Simulation summary

H_i in a-InGaZnO4 (quench rate 3 K/ps), S6 (168-atom structural model) / HSE06 (relaxed in HSE06) (remark: a learned potential made the glass; the activation energy is too high, to judge by measurements) / long-range migration barrier from the deepest site (charge +1) 1.62 eV